First-principles data

Task: estimate the DFT-r2SCAN result for LuV2Al20 (Fd-3m, No. 227).
Answer: interband ε2 at 0.5 eV 151, interband ε2 at 0.75 eV 124, interband ε2 at 1 eV 96, interband ε2 at 1.25 eV 62, interband ε2 at 1.5 eV 46 and interband ε2 at 2 eV 30

Task: estimate the GW (G0W0 from r²SCAN) result for Ca4ZnO5 (I4, No. 79).
Answer: calculated lowest direct bandgap 5.54 eV, quasiparticle weight at the valence band maximum 0.77, QP renormalization factor Z_CBM 0.83, calculated fundamental gap including spin–orbit effects 5.47 eV and calculated min. direct gap (incl. SOC) 5.54 eV

Task: estimate the DFT-r2SCAN result for Mg6CoGa2 (Imm2, No. 44).
Answer: electronic density of states at the Fermi level N(EF) 0.35 per eV per atom

Task: estimate the r²SCAN+rVV10 result for K3La2CeS6 (C2/m).
Answer: effective mass of electrons along the ab-plane normal 1.0 m_0, me* along a 1.2 m_0 and electron effective mass along [010] 1.3 m_0

Task: estimate the r²SCAN with spin–orbit coupling result for TiV3Se8 (R-3m, No. 166).
Answer: orbital contribution to the Ti magnetic moment with spins oriented along the c axis 0.003 Bohr magnetons, orbital contribution to the V magnetic moment with spins oriented along the c axis -0.027 Bohr magnetons, m_orb(Ti) for M ∥ a -0.001 Bohr magnetons and m_orb(V) for M ∥ a -0.020 Bohr magnetons

Q: What does r²SCAN+U give for Mg3Ti4(PO4)6 (P-1, No. 2)?
A: The Pugh ratio (K/G) is 1.88, the longitudinal sound velocity is 7.74 km s⁻¹, the shear sound velocity is 4.32 km s⁻¹, the average sound speed v_avg is 4.80 km s⁻¹, the characteristic Debye temperature Θ is 637 K and the minimum lattice thermal conductivity is 1.8 W/m-K.

Q: What does DFT-r2SCAN give for Hf2Al3Ge3 (P-4m2, No. 115)?
A: The optical absorption per unit volume of a small spherical particle in water between 400 and 700 nm is 9.2 μm²/μm³ and the optical absorption per unit volume of a small spherical particle in water between 700 and 1350 nm is 4.2 μm²/μm³.

Q: What does DFT-r2SCAN give for Ra2NpN3 (Cmme)?
A: The mean atomic volume is 22.4 Å³/atom.

Q: What does DFT-r2SCAN give for Mg6ZnIn2 (P4_2/mnm, No. 136)?
A: The mean atomic volume is 21.5 Å³/atom.

Q: What does DFT-r2SCAN give for BaSrCa4 (F-43m, No. 216)?
A: The mean atomic volume is 51.3 Å³/atom.

Task: estimate the r²SCAN+rVV10 result for ordered Rb0.5K0.5NaSe (P4mm, No. 99).
Answer: valence-band separation Ev1 − Ev2 0.00 eV

Task: estimate the DFT-r2SCAN result for Li2AuBi (F-43m, No. 216).
Answer: NN Li–Au separation 2.92 Å, NN Li–Bi separation 2.92 Å and nearest-neighbour spacing d(Li–Li) 2.92 Å

Q: What does DFT-r2SCAN give for Sr2PtSn6 (Amm2, No. 38)?
A: The electronic density of states at the Fermi level N(EF) is 0.37 per eV per atom.

Task: estimate the DFT-HSE06 result for Zn3Mn2Ta4O16 (P1, No. 1).
Answer: largest unsigned sphere-projected magnetic moment among manganese sites 3.34 Bohr magnetons

Q: What does r²SCAN+rVV10 give for Rb2Mg2SeS2 (C2/m, No. 12)?
A: The E above hull is 44 meV atom⁻¹, the E_coh per atom is 3.53 eV/atom and the density ρ is 3.02 g/cc.

Task: estimate the DFT-r2SCAN result for tetragonal tungstic oxide (P4/ncc, No. 130).
Answer: EFG tensor eigenvalue Vzz for W 23.4 ×10²¹ V/m² and asymmetry parameter of the electric field gradient at W 0.00

Q: What does DFT-r2SCAN give for ordered Zr0.5Ti2.5Zn2 (P4/mmm, No. 123)?
A: The interband ε2 at 3 eV is 11 and the interband ε2 at 5 eV is 5.3.

Q: What does DFT-r2SCAN give for Ni6ZnB3 (Cmc2_1, No. 36)?
A: The NN Ni–B separation is 1.94 Å and the NN Zn–B separation is 2.24 Å.

Task: estimate the DFT-r2SCAN result for Mg3Ir2Si (Fd-3m).
Answer: N_5d(EF) of Ir in states/(eV·Ir atom) 0.39 and N_3p(EF) of Si in states/(eV·Si atom) 0.36

Task: estimate the DFT-r2SCAN result for ZrTaAs (Pnma, No. 62).
Answer: bulk resistivity times mean free path along the axis where the product is largest 27.5 ×10⁻¹⁶ Ω m²

Task: estimate the r²SCAN+rVV10 shifted to the HSE06 gap result for K6MnSe4 (P6_3mc, No. 186).
Answer: n(0) 1.93, electronic dielectric constant 3.73, optical constant n at 589 nm 2.04, Δn (long-wavelength limit) 0.011, birefringence Δn at 589 nm 0.020 and absorption threshold for vertical transitions at α = 1 μm⁻¹ 2.66 eV

Task: estimate the DFT-r2SCAN result for Ru2NbGe (I4/mmm, No. 139).
Answer: formation energy per atom -0.37 eV/atom

Task: estimate the DFT-r2SCAN result for HfMnAu4 (C2/m).
Answer: bulk modulus B0 146 GPa

Task: estimate the r²SCAN+rVV10 result for K2LaAcTe4 (P2/m, No. 10).
Answer: occupation n_3p per K atom 6.0, occupied K 3p band center relative to the valence band maximum -13.29 eV, occupation n_5d per La atom 1.8, occupation n_4f per La atom 0.2, occupied La 4f band center relative to the valence band maximum -0.63 eV and occupation n_6d per Ac atom 1.9